First-principles data

PBEsol gives Al2 In1 N7 Sb4 (R3m, No. 160) an electronic DOS in a window of about ±0.4 eV centered on the Fermi energy of 0.274 states/eV per atom.
GW (G₀W₀@r2SCAN) gives cesium gold selenide (CsAuSe$_2$) (P4/mbm, No. 127) (at 2 GPa) a calculated band-gap energy of 2.08 eV.
rVV10 predicts that C$_2$H$_8$MgN$_2$O$_4$Se$_2$ (P2$_1$/c, No. 14) (at 8 GPa) has a volume per atom of 9.8 A^3/atom.
r2SCAN gives ZrVN2 (P3m1) (+1% biaxial strain in the (0001) plane) an ε$_{zz}$ (z normal to the (0001) plane) of -0.847 %.